An isolated As impurity in W2C (tungsten hemicarbide) (space group P-31m) was studied in r2SCAN meta-GGA (remark: it replaces W), where its solution enthalpy at the solid solubility limit equals 3.59 eV and its volume change equals 4.1 Å³ per solute atom.
A dilute P solute in CsCl-type RuSi (space group Pm-3m) was studied in r2SCAN meta-GGA (remark: it replaces Si), where its solution enthalpy at the solid solubility limit equals 1.12 eV and its volume change equals 0.8 Å³ per solute atom.
Within r2SCAN meta-GGA, an isolated Ga impurity in RuMo2B2 (space group Pnnm) (remark: it replaces Ru) is found to have a solution enthalpy at the solid solubility limit of 1.74 eV and a volume change of 0.7 Å³ per solute atom.
An isolated Cu impurity in Al3GaCo3 (space group R-3m) was studied in r2SCAN meta-GGA (remark: it replaces Co), where its solution enthalpy at the solid solubility limit equals 0.11 eV and its volume change equals 3.9 Å³ per solute atom.
Within r2SCAN meta-GGA, an isolated Fe impurity in Mo4ZrSc (space group F-43m) (remark: it replaces Mo) is found to have a solution enthalpy at the solid solubility limit of 0.50 eV, a volume change of -4.6 Å³ per solute atom and a solute magnetic moment of 2.4 μB.
An isolated Cu impurity in Chevrel-phase Mo6SrS8 was studied in r2SCAN meta-GGA (remark: it replaces Sr), where its solution enthalpy at the solid solubility limit equals 1.16 eV and its volume change equals -3.1 Å³ per solute atom.
A dilute B atom occupying a Si lattice site in Ru5TaZr2Si2 (space group P4/mbm) was studied in r2SCAN meta-GGA, where its solution enthalpy at the solid solubility limit equals 0.06 eV and its volume change equals -7.7 Å³ per solute atom.
Within r2SCAN meta-GGA, an isolated Al impurity in MAX-phase GaV2C (remark: it replaces Ga) is found to have a solution enthalpy at the solid solubility limit of 0.04 eV and a volume change of -0.2 Å³ per solute atom.
A dilute P solute in VGe2 (space group P6222) was studied in r2SCAN meta-GGA (remark: it replaces Ge), where its solution enthalpy at the solid solubility limit equals 0.96 eV and its volume change equals -2.8 Å³ per solute atom.
An isolated La impurity in epsilon-SnAg3 was studied in r2SCAN meta-GGA (remark: it replaces Ag), where its solution enthalpy at the solid solubility limit equals 1.72 eV and its volume change equals 25.6 Å³ per solute atom.
Within r2SCAN meta-GGA, an isolated Rh impurity in cubic titanium trialuminide (remark: it replaces Al) is found to have a solution enthalpy at the solid solubility limit of -0.35 eV and a volume change of -3.8 Å³ per solute atom.
Within r2SCAN meta-GGA, an isolated Ga impurity in Fe2CoSe4 (space group C2/m) (remark: it replaces Fe) is found to have a solution enthalpy at the solid solubility limit of 0.80 eV and a volume change of 6.9 Å³ per solute atom.
Within r2SCAN meta-GGA, an isolated Ir impurity in Pd6LuNaO8 (space group Pm-3) (remark: it replaces Pd) is found to have a solution enthalpy at the solid solubility limit of 1.03 eV, a volume change of 0.0 Å³ per solute atom and a solute magnetic moment of 0.2 μB.
An isolated Cu impurity in NiCo7Si16 (space group Fm-3m) was studied in r2SCAN meta-GGA (remark: it replaces Ni), where its solution enthalpy at the solid solubility limit equals 0.00 eV and its volume change equals 2.5 Å³ per solute atom.
Within r2SCAN meta-GGA, a dilute Cu solute in TiB (space group Pnma) (remark: it replaces B) is found to have a solution enthalpy at the solid solubility limit of 1.87 eV and a volume change of 8.8 Å³ per solute atom.
Within r2SCAN meta-GGA, an isolated S impurity in AlFe2B2 MAB phase (remark: it replaces Al) is found to have a solution enthalpy at the solid solubility limit of 4.81 eV and a volume change of 4.2 Å³ per solute atom.